Zr monomer on monolayer WS$_{2}$ by HSE06//r2SCAN+rVV10 (remark: the same calculation in r2SCAN+rVV10 missed its lab check on barriers; the adatom is metastable, as it's lower once it enters or rearranges the surface) → E$_{d}$ (hopping, easiest direction) 0.507 eV
single Ti atom adsorbed on Os(0001) by RPBE (remark: the same calculation in r2SCAN+rVV10 missed its lab check on barriers) → E$_{d}$ (hopping, easiest direction) 0.396 eV
isolated Ag adatom on Cu(110) under 1.5% biaxial compressive strain by RPBE (remark: not checked against measurements) → E$_{d}$ (hopping, easiest direction) 0.238 eV, second-lowest directional hopping barrier for surface diffusion 0.718 eV, energy barrier for the exchange mechanism with a surface atom 0.348 eV
individual Sn atom on an uncovered RuAl(110) substrate by RPBE (remark: the same calculation in r2SCAN+rVV10 missed its lab check on barriers) → E$_{d}$ (hopping, easiest direction) 0.636 eV
single P atom adsorbed on Al(111) by RPBE (remark: the same calculation in r2SCAN+rVV10 missed its lab check on barriers) → E$_{d}$ (hopping, easiest direction) 0.374 eV
single B atom adsorbed on Rh(110) by RPBE (remark: the same calculation in r2SCAN+rVV10 missed its lab check on barriers) → E$_{d}$ (hopping, easiest direction) 0.460 eV, second-lowest directional hopping barrier for surface diffusion 1.239 eV
lone Sb adatom on W-terminated WC(0001) with nothing else adsorbed by RPBE (remark: the same calculation in r2SCAN+rVV10 missed its lab check on barriers) → E$_{d}$ (hopping, easiest direction) 0.433 eV
single Pt atom adsorbed on Zr(0001) by PBEsol (remark: the same calculation in r2SCAN+rVV10 missed its lab check on barriers) → E$_{d}$ (hopping, easiest direction) 0.335 eV
V monomer on monolayer MoSe$_{2}$ by r2SCAN+rVV10 (remark: this method missed its lab check on barriers) → E$_{d}$ (hopping, easiest direction) 0.554 eV
single Mg atom adsorbed on W(100) by PBEsol (remark: the same calculation in r2SCAN+rVV10 missed its lab check on barriers) → E$_{d}$ (hopping, easiest direction) 0.543 eV, second-lowest directional hopping barrier for surface diffusion 0.710 eV
single Hf atom adsorbed on Nb(110) by RPBE (remark: the same calculation in r2SCAN+rVV10 missed its lab check on barriers) → E$_{d}$ (hopping, easiest direction) 0.253 eV
a single Ru adatom on Au(111) under 1.5% of biaxial compression by RPBE (remark: not checked against measurements) → E$_{d}$ (hopping, easiest direction) 0.057 eV
individual Ta atom on an uncovered ZrN(100) substrate by RPBE (remark: the same calculation in r2SCAN+rVV10 missed its lab check on barriers; the program warned about an electronic state) → E$_{d}$ (hopping, easiest direction) 1.025 eV
isolated V adatom on Pt(111) by RPBE (remark: the same calculation in r2SCAN+rVV10 missed its lab check on barriers; functionals disagree on its spin) → E$_{d}$ (hopping, easiest direction) 0.377 eV, energy barrier for the exchange mechanism with a surface atom 0.972 eV
single Au adatom on monolayer MoS$_{2}$ under 3% of biaxial tension by rev-vdW-DF2 (remark: the same calculation in r2SCAN+rVV10 missed its lab check on barriers) → E$_{d}$ (hopping, easiest direction) 0.041 eV